DFT results

compound, space group, functional, remark, result
C7H4EuO5P, No. 33, r2SCAN+rVV10, -, μ_0M 0.35 T
C11H19Cl2NO3RuS2, No. 2, r2SCAN+rVV10, -, average Bader charge of Cl -0.63 e
Cs8As2Te, No. 71, r2SCAN+rVV10, -, arsenic electric field gradient (V_zz) -4.04 ×10²¹ V/m²; EFG asymmetry parameter η at the As site 0.16; As quadrupolar coupling magnitude 30.4 MHz; highest As NQR frequency 15.3 MHz; tellurium electric field gradient (V_zz) 6.37 ×10²¹ V/m²; EFG asymmetry parameter η at the Te site 0.65
Zn2CuF8, No. 2, DFT-HSE06, -, theoretical electronic band gap 1.55 eV
AmK3Sb2O6, No. 164, DFT-HSE06, -, theoretical minimum direct energy gap 3.02 eV
CuNiMg14, No. 38, DFT-r2SCAN, -, reflectance at 450 nm 86 %; reflectance at 550 nm 86 %; reflectance at 633 nm 85 %; reflectance at 650 nm 85 %
PdTi6Sb2, No. 189, DFT-r2SCAN, "metallic, and in good metals electrons carry most of the heat", Wiedemann–Franz electronic thermal conductivity at 300 K 11 W m-1 K-1; ratio of bulk to shear moduli (K/G) 2.04; P-wave velocity V_P 5.74 km/s; v_t 3.13 km/s; average sound velocity 3.49 km/s; Debye temperature 396 K; κ_min 0.97 W m-1 K-1
Pd2YLa2, No. 127, DFT-r2SCAN, -, volume per atom 26.5 Å³ per atom
UNiKTe3, No. 63, r2SCAN+rVV10, -, average Bader charge of K 0.81 e; average Bader charge of Ni 0.11 e; average Bader charge of U 1.70 e; average Bader charge of Te -0.87 e
Ca2YMg6, P6/mmm, DFT-r2SCAN, -, position of the reflectivity dip 570 nm; reflectivity at the bottom of the spectral dip 61 %
Y3P2Te, No. 194, r2SCAN+rVV10, -, Re(ε) at 633 nm 5.6; imaginary part of the relative permittivity at 633 nm 5.0
C11H10Cu2I2N2S, No. 2, r2SCAN+rVV10, -, theoretical minimum direct energy gap 1.76 eV; theoretical band gap in the presence of spin-orbit coupling 1.71 eV